Simulation summary

Calculations on cubic Ag₆SbAsO₈ (P23, no. 195) with HISS yield a GH of 14.45 GPa, a Hill Young's modulus EH of 40.78 GPa, a maximum zone-centre phonon frequency ω_max of the modelled cell of 832.6 1/cm, a polycrystalline Poisson's ratio ν (Hill average) of 0.411, a vL (polycrystal) of 3.794 km/s and an isotropic aggregate VS of 1.472 km/s.